PET-OMAD-S (machine-learned potential) predicts that Al₄Sb₃As (No. 38) has a lowest zone-center optical phonon frequency (negative if imaginary) of 49.65 cm-1.
MACE-MPA-0+D3(BJ) (machine-learned potential) predicts that In₃GaAlSb₅ (No. 160) has a lowest zone-center optical phonon frequency (negative if imaginary) of 25.46 cm-1.
PET-OMAD-S (machine-learned potential) predicts that Bi₃Sb (No. 160) (+1.5% biaxial (0001) strain at constant perpendicular cell length) has a lowest zone-center optical phonon frequency (negative if imaginary) of 44.88 cm-1.
PET-MAD-S 1.6 (machine-learned potential) gives Cd₈S₂Se₃Te₃ (No. 6) a lowest zone-center optical phonon frequency (negative if imaginary) of 22.73 cm-1.
SevenNet-0 (machine-learned potential) predicts that LaSc2LuO6 (R32) has a lowest zone-center optical phonon frequency (negative if imaginary) of -158.3 cm-1.
PET-OMat-S (machine-learned potential) gives In2MnFeO6 (R3) (remark: not the ground state) a lowest zone-center optical phonon frequency (negative if imaginary) of -449.4 cm-1.
PBE+D3(BJ) gives TaMoS₂Se₂ (No. 187) (+1.2% isotropic strain within the (0001) plane) a lowest zone-center optical phonon frequency (negative if imaginary) of 24.05 cm-1.
PET-MAD-S 1.6 (machine-learned potential) predicts that TaWMoP₃ (No. 8) has a lowest zone-center optical phonon frequency (negative if imaginary) of 121.8 cm-1.
PET-OMAD-S (machine-learned potential) predicts that KInSTe (No. 25) has a lowest zone-center optical phonon frequency (negative if imaginary) of 13.26 cm-1.
GFN1-xTB (tight binding) predicts that CaF2-type CoSi₂ (ε_[111] = +1.2%, uniaxial) has a lowest zone-center optical phonon frequency (negative if imaginary) of 301.9 cm-1.
PET-OMat-S+D3(BJ) (machine-learned potential) predicts that a sheet of WMoS4 has a lowest zone-center optical phonon frequency (negative if imaginary) of 146.5 cm-1.
PET-OMAD-S (machine-learned potential) predicts that In2GaP3 (Imm2) (+0.8% uniaxial strain along [010]) has a lowest zone-center optical phonon frequency (negative if imaginary) of 65.30 cm-1.